YFe2GeSi in I4mm, under biaxial strain of +0.75% in the (001) plane by HSE06 hybrid DFT (remark: doubtful: the run may have ended in a false, metastable or unconverged electronic or spin state) -> mean atomic volume 15.9 Å^3/atom
WPdNi in Cmcm by DFT-LDA -> mean atomic volume 13.0 Å^3/atom